Simulation summary

At the DFT (LDA) level, a (1 1 0)-oriented surface of CaZnIn$_{4}$ (Cmcm, no. 63) (slab thickness = 4.3 Å) shows a workfunction of 3.8 eV. According to DFT-PBEsol, Ca$_{2}$PdIn$_{8}$ (P4/mmm, no. 123) has a single-crystal elastic constant C33 of 81.60 GPa, a single-crystal elastic constant C44 of 29.04 GPa and a Poisson's ratio from the Hill-averaged bulk and shear moduli of 0.289. At the MACE-MPA-0 (machine-learned potential) level, CaLa4Zn5 (P4/mmm) (remark: without LO-TO splitting) shows a highest phonon wavenumber at q = 0 (without LO–TO splitting) of 152 cm⁻¹. According to DFT-PBEsol, a (1 1 0)-oriented surface of Cs$_{2}$Ni$_{3}$S$_{4}$ (Fmmm, no. 69) (slab thickness = 7.6 Å) has a workfunction of 3.7 eV. At the DFT (r2SCAN) level, a Te-for-Se substitution (Te$_{\mathrm{Se}}$) (site 2 of 3) in Pb$_{7}$S$_{4}$Se$_{3}$ (P1, no. 1) (1 in every 6 substituted) shows a computed largest energy gap near the Fermi level of 0.382 eV and a computed gap between the highest occupied and lowest unoccupied levels of 0.382 eV. At the hybrid DFT (HSE06) level, the (110) surface of CoNi5Cu4 (P4/mmm) (7.0 Å film) (remark: doubtful: the cells may be in different spin or electronic states, so their differences needn't come from the stated change) shows a net magnetic moment μ of 0.6 Bohr magnetons per atom. According to r2SCANh, stannite Cu2CdSnS4 (I-42m) (remark: doubtful) has a computed largest energy gap near the Fermi level of 0.908 eV. As measured, Cu2CdSnS4 (I-42m) has a band gap of 1.4 eV (tetragonal). At the DFT (r2SCAN) level, a neutral N monovacancy (V$_{\mathrm{N}}$) (site 3 of 3) in Nb$_{5}$MoC$_{3}$N$_{3}$ (P3m1, no. 156) (48-atom host supercell, chemical potentials taken from the elemental phases) shows an E$_{f}$ of 2.5 eV. At the PET-OMAD-S (machine-learned potential) level, CaPtCuGa$_{2}$ (I$\bar{4}$m2, no. 119) shows a formation energy from the elements of -0.6 eV atom⁻¹. According to PET-OMat-S (machine-learned potential), the (010) surface of Nb5Te (Cmmm) (20.6 Å film) has a specific surface energy of 2.5 J m⁻². According to DFT (r2SCAN), a (0 1 0)-oriented surface of Ba$_{2}$IrO$_{3}$ (Immm, no. 71) (slab thickness = 4.0 Å) (remark: doubtful) has a workfunction of 1.7 eV. According to DFT (r2SCAN), a (1 0 0)-oriented surface of ordered Cd$_{0.2}$Zn$_{0.8}$O (I$\bar{4}$, no. 82) (slab thickness = 14.7 Å) has an IP of 6.0 eV.